| Crystal | Symmetry | Case | Theory | Remark | Result |
|---|---|---|---|---|---|
| monoclinic Mn₂GeCl₆ | C2/m, monoclinic | parallel spin configuration | r2SCAN+rVV10 | - | computed bandgap 2.99 eV |
| cubic CoW | Pm3̄m, cubic | - | HSE06 | not the ground state | density of electronic states g(E) within roughly 0.2 eV on either side of the Fermi level 0.432 states/eV per atom; spin polarization near the Fermi level 3.68 %; maximum site-projected spin moment 1.980 μB |
| rhombohedral Ca₂NCl (calcium nitride chloride) | R3̄m, rhombohedral | +1.5% shear, axes [11̄00] and [112̄0] | PBEsol | without LO-TO splitting | highest phonon wavenumber at q = 0 (without LO–TO splitting) 432 cm⁻¹ |
| orthorhombic Si₂C₃ | Imma, orthorhombic | - | rVV10 | - | density of electronic states g(E) within roughly 0.2 eV on either side of the Fermi level 0.253 states/eV per atom |
| hexagonal Zr₆MnSn₂ | P6̄2m, hexagonal | - | LDA | doubtful: it includes the strain energy of another functional's geometry | formation energy from the elements -0.40 eV per atom |
| orthorhombic Mn₂Pt₃Au₃ | Pmmm, orthorhombic | - | PBEsol | - | mean atomic volume 15.4 Å³ per atom |
| C8H6N2O2Te4 | P-1 | - | PBEsol | - | computed bandgap 0.00 eV |
| TaTiCo6 | I4mm | - | PBEsol | - | formation energy from the elements -0.23 eV per atom |